Simulation summary

Formula	System	Functional	Remark	Result
monoclinic HfO2(010) sandwiched between W(110) electrodes with 5.6 additional O atoms/nm²	O vacancy (1.9 Å into the monoclinic HfO2(010) from the electrode's outer plane; nearest its centre are Hf at 2.0 Å, Hf at 2.0 Å and W at 2.0 Å) in a stack	PBEsol on r²SCAN geometries	atoms' shifts narrowly missed their lab check; one small model of the interface	initial-state Hf 4f core-electron binding energy shift (ΔCEBE) induced by the defect on one atom lying 2.0 Å from its centre, the lower in value of 2 classes at that radius 0.13 eV; defect-induced ΔE_B(Hf 4f) (initial state, one atom 2.0 Å from the defect center, higher of 2 distinct values there) 0.29 eV; defect-induced initial-state ΔE_B(W 4f) for one atom at a distance of 2.0 Å from the defect center -0.42 eV; defect-induced initial-state ΔE_B(O 1s) for one atom at a distance of 2.2 Å from the defect center 0.46 eV; defect-induced initial-state ΔE_B(O 1s) for one atom at a distance of 2.4 Å from the defect center 0.25 eV; defect-induced initial-state ΔE_B(O 1s) for one atom at a distance of 2.5 Å from the defect center 0.24 eV
amorphous HfO2/monolayer MoS2 stack	O vacancy (charge 0; 4.2 Å into the amorphous HfO2 from the interface; nearest its centre are Hf at 2.0 Å, O at 2.1 Å and Hf at 2.1 Å) in a stack	PBEsol on HSE06+D3(BJ) geometries	atoms' shifts narrowly missed their lab check; one small model of the interface	defect-induced initial-state ΔE_B(Hf 4f) for one atom at a distance of 2.0 Å from the defect center 0.23 eV; defect-induced initial-state ΔE_B(O 1s) for one atom at a distance of 2.1 Å from the defect center 0.48 eV; defect-induced initial-state ΔE_B(Hf 4f) for one atom at a distance of 2.1 Å from the defect center -0.10 eV; defect-induced initial-state ΔE_B(Hf 4f) for one atom at a distance of 2.3 Å from the defect center 0.11 eV; defect-induced initial-state ΔE_B(O 1s) for one atom at a distance of 2.4 Å from the defect center 0.30 eV; defect-induced initial-state ΔE_B(O 1s) for one atom at a distance of 2.9 Å from the defect center 0.13 eV
HfO2/SiO2 bilayer on (110) silicon	interstitial H (charge +1; 2.4 Å into the amorphous HfO2 from the SiO2/HfO2 interface nearest the channel's lower face; nearest its centre are H at 0.0 Å, O at 1.0 Å and O at 2.3 Å) in a stack	PBEsol on HSE06 geometries	atoms' shifts narrowly missed their lab check; one small model of the interface	defect-induced initial-state ΔE_B(Hf 4f) for one atom at a distance of 2.7 Å from the defect center 0.57 eV; defect-induced initial-state ΔE_B(Si 2p) for one atom at a distance of 2.7 Å from the defect center 0.11 eV; defect-induced initial-state ΔE_B(O 1s) for one atom at a distance of 3.2 Å from the defect center 0.15 eV; defect-induced initial-state ΔE_B(O 1s) for one atom at a distance of 3.3 Å from the defect center 0.23 eV; defect-induced initial-state ΔE_B(Hf 4f) for one atom at a distance of 3.4 Å from the defect center 0.09 eV; defect-induced initial-state ΔE_B(Si 2p) for one atom at a distance of 3.5 Å from the defect center 0.21 eV
amorphous HfO2/monolayer WSe2 stack	Se vacancy with added 2 F (charge -1; spin moment 1 μB; 1.3 Å into the monolayer WSe2 from the interface; nearest its centre are F at 1.0 Å, F at 1.4 Å and W at 2.8 Å) in a stack	PBEsol on HSE06+D3(BJ) geometries	atoms' shifts narrowly missed their lab check; one small model of the interface	defect-induced initial-state ΔE_B(Hf 4f) for one atom at a distance of 5.3 Å from the defect center -0.27 eV
amorphous HfO2/amorphous InGaZn4O7 heterostructure	interstitial H (charge +1; 1.8 Å into the amorphous HfO2 from the interface; nearest its centre are H at 0.0 Å, O at 1.0 Å and O at 1.7 Å) in a stack	PBEsol on HSE06 geometries	atoms' shifts narrowly missed their lab check; one small model of the interface	defect-induced ΔE_B(Hf 4f) (initial state, one atom 2.6 Å from the defect center, higher of 2 distinct values there) 0.50 eV; change in O 1s binding energy on introducing the defect (initial-state model, 2-atom average at 2.7 Å from the defect centre) 0.15 eV; defect-induced initial-state ΔE_B(Hf 4f) for one atom at a distance of 2.7 Å from the defect center 0.21 eV; defect-induced initial-state ΔE_B(Hf 4f) for one atom at a distance of 2.8 Å from the defect center 0.06 eV; change in O 1s binding energy on introducing the defect (initial-state model, 2-atom average at 3.1 Å from the defect centre) 0.19 eV; defect-induced initial-state ΔE_B(Zn 2p) for one atom at a distance of 3.1 Å from the defect center 0.14 eV